{"formula": "boron nitride (BN)", "sg": "F-43m, no. 216", "case": "complex of a sulfur-on-nitrogen substitution and the boron vacancy (S_N–V_B), charge -1, spin 1/2, about C3v symmetry, nucleus: B with 4 N at 1.51 to 1.60 Å, 3.52 Å from the atom with the most spin, mean of 3 alike", "xc": "r2SCAN on HSE06 geometries", "¹¹B quadrupolar coupling constant C_Q [MHz]": -0.81, "∫(ρ↑ − ρ↓) dV over the atom's Voronoi cell [electrons]": 0.007}
{"formula": "magnesium monoxide (MgO)", "case": "complex of a boron-on-magnesium substitution and a scandium-on-magnesium substitution (B_Mg–Sc_Mg), charge +1, spin 1/2, about Cs symmetry, nucleus: B with 3 O at 1.53 to 1.54 Å and 3 Mg at 2.53 Å, part of the defect and with the most spin", "xc": "HSE06", "¹¹B quadrupolar coupling constant C_Q [MHz]": -1.43, "electric field gradient asymmetry parameter": 0.09, "∫(ρ↑ − ρ↓) dV over the atom's Voronoi cell [electrons]": 0.659, "l = 0 projected spin population in the atom's PAW sphere [electrons]": 0.127, "PAW-sphere p spin population of the atom [electrons]": 0.275}